DFT (PBEsol) run on Ga3PAs2 [P3m1], substitutional germanium impurity at the phosphorus site (site 1 of 2), 1 in 6 (remark: doubtful) finished: net spin moment of the cell = 0.170 μB, largest spin moment on one atom = 0.014 μB
DFT (PBE) run on MoTe2, substitutional antimony impurity at the tellurium site in a sheet, 12.5% Sb (remark: doubtful: the moment doesn't fit the electron count, so bands are partly filled on this k-mesh) finished: net spin moment of the cell = 0.750 μB, largest spin moment on one atom = 0.144 μB
DFT (PBEsol) run on In2SeS, substitutional antimony impurity at the selenium site in a sheet, 1 in 8 finished: net spin moment of the cell = 1 μB, largest spin moment on one atom = 0.169 μB
DFT (PBEsol) run on C3Si2 [R3m], neutral Si vacancy (site 1 of 4), 40-atom cell (remark: doubtful) finished: net spin moment of the cell = 0.375 μB, largest spin moment on one atom = 0.082 μB
DFT (PBE) run on 9R-ZnS [R3m], Ga substituting for Zn (site 2 of 3), 8.33% Ga (remark: doubtful) finished: net spin moment of the cell = 0.185 μB, largest spin moment on one atom = 0.038 μB
r2SCAN meta-GGA run on Zn2MgO3 [Cm], neutral vacant magnesium site (site 1 of 2), 36-atom cell finished: net spin moment of the cell = 2 μB, largest spin moment on one atom = 0.295 μB
DFT (PBE) run on Ge3Si3N8 [C2], substitutional aluminum impurity at the silicon site (site 2 of 2), 1 in 6 finished: net spin moment of the cell = 1 μB, largest spin moment on one atom = 0.067 μB
PBE+D3(BJ) run on WMo3Se6Te2 [P3m1], I substituting for Te (site 1 of 2), 1 in 6 (remark: doubtful) finished: net spin moment of the cell = 0.238 μB, largest spin moment on one atom = 0.048 μB
DFT (PBE) run on willemite-II Si3N4, substitutional aluminum impurity at the silicon site, 1 in 12 finished: net spin moment of the cell = 1 μB, largest spin moment on one atom = 0.065 μB
DFT (PBE) run on alpha-cristobalite SiO2 [P41212], neutral Si vacancy, 24-atom cell finished: net spin moment of the cell = 4 μB, largest spin moment on one atom = 0.560 μB
vdW-DF-C09 run on Cd2Zn2S3Se [P3m1], neutral Cd vacancy (site 1 of 2), 32-atom cell (remark: doubtful: the moment doesn't fit the electron count, so bands are partly filled on this k-mesh) finished: net spin moment of the cell = 1.274 μB, largest spin moment on one atom = 0.293 μB
DFT (PBEsol) run on HgV6Ge [Pm-3], neutral mercury antisite on the germanium site, 32-atom cell (remark: doubtful) finished: net spin moment of the cell = 0.004 μB